Calculated properties

crystal; symmetry; method; ΔH_mix relative to Al4NP2As (Pm) and In4NP2As (Pm) [meV per atom]
Al2In2NP2As; Pm; TPSSh; -49.97